Calculated properties

Q: What does GFN1-xTB (tight binding) give for InAl2As3 (Imm2) (-3.6% biaxial strain parallel to (001))?
A: The strain energy per atom is 12.93 meV atom⁻¹ and the average of the two in-plane principal stresses (tension taken as positive) is -2.684 GPa.

Q: What does PET-MAD-S 1.6 (machine-learned potential) give for CuBiOTe (P4/nmm) ([100] axis strained uniaxially by +0.75%)?
A: The strain energy per atom is 0.318 meV atom⁻¹ and the longitudinal stress in uniaxial tension (+) or compression (−) is 0.691 GPa.

Q: What does SevenNet-l3i5 (machine-learned potential) give for Ti3AlC (Pm-3m) (+2.25% uniaxial strain along [110], other dimensions held)?
A: The strain energy per atom is 5.705 meV atom⁻¹ and the longitudinal stress in uniaxial tension (+) or compression (−) is 5.404 GPa.

Task: estimate the DFT (PBEsol) result for FrK4Br5 (Immm) (+2.4% uniaxial strain along [010]).
Answer: strain energy per atom 1.893 meV atom⁻¹ and longitudinal stress in uniaxial tension (+) or compression (−) 0.629 GPa

Q: What does rVV10 give for ZrSn2S2Se4 (P3m1) (+2.4% strain along the [0001] axis, no transverse cell relaxation)?
A: The strain energy per atom is 1.478 meV atom⁻¹ and the longitudinal stress in uniaxial tension (+) or compression (−) is 0.728 GPa.

Q: What does PET-OMat-S+D3(BJ) (machine-learned potential) give for ordered TlGaSe1.5Te0.5 (R3m) (+0.8% biaxial strain parallel to (0001))?
A: The strain energy per atom is 0.820 meV atom⁻¹ and the average of the two in-plane principal stresses (tension taken as positive) is 0.576 GPa.

Task: estimate the DFT (PBEsol) result for ordered Hg0.2Zn0.8S0.2Te0.8 (R3m) ([1-100] axis strained uniaxially by +0.5%).
Answer: strain energy per atom 0.091 meV atom⁻¹ and longitudinal stress in uniaxial tension (+) or compression (−) 0.238 GPa

Q: What does DFT (PBEsol) give for BaMgOPo (P63mc) (+1% biaxial strain parallel to (0001))?
A: The strain energy per atom is 1.306 meV atom⁻¹ and the average of the two in-plane principal stresses (tension taken as positive) is 0.829 GPa.

Q: What does DFT (r2SCAN) give for Na4RaP2 (R-3m) (-2% uniaxial strain along [1-100])?
A: The strain energy per atom is 2.060 meV atom⁻¹ and the longitudinal stress in uniaxial tension (+) or compression (−) is -1.260 GPa.

Task: estimate the hybrid DFT (HSE06) result for Ga2PN (P4/mmm) (+2.4% biaxial strain parallel to (001)) (remark: doubtful).
Answer: strain energy per atom 12.56 meV atom⁻¹

Task: estimate the DFT (r2SCAN) result for magnesium cyanamide (R-3m) ([11-20] axis strained uniaxially by -2.4%).
Answer: strain energy per atom 3.015 meV atom⁻¹ and longitudinal stress in uniaxial tension (+) or compression (−) -3.496 GPa

Q: What does DFT (LDA) give for YNiSb (F-43m) (-2.4% biaxial strain in the (001) plane)?
A: The strain energy per atom is 19.24 meV atom⁻¹ and the average of the two in-plane principal stresses (tension taken as positive) is -6.750 GPa.

Q: What does SevenNet-0 (machine-learned potential) give for BaSr3O4 (Pm-3m) (+1% biaxial strain in the (001) plane)?
A: The strain energy per atom is 1.671 meV atom⁻¹ and the average of the two in-plane principal stresses (tension taken as positive) is 1.382 GPa.

Task: estimate the DFT (PBEsol) result for Cd3Zn2Te5 (R3m) (-1.5% uniaxial strain along [11-20]).
Answer: strain energy per atom 1.055 meV atom⁻¹ and longitudinal stress in uniaxial tension (+) or compression (−) -0.715 GPa

Task: estimate the rigid-ion Morse (force field) result for zirconium germanate (Cmmm) (-3% biaxial strain parallel to (001)).
Answer: strain energy per atom 33.90 meV atom⁻¹ and average of the two in-plane principal stresses (tension taken as positive) -16.92 GPa

Q: What does DFT (r2SCAN) give for LaCu2InO4 (P-3m1) (+3% biaxial strain in the (0001) plane)?
A: The strain energy per atom is 13.42 meV atom⁻¹ and the average of the two in-plane principal stresses (tension taken as positive) is 4.337 GPa.